Calculated properties

compound, symmetry, system, theory, calculated band gap [eV]
hexagonal sodium yttrium oxide (NaYO2), P63/mmc, +1% [11-20] uniaxial strain, DSH, 7.08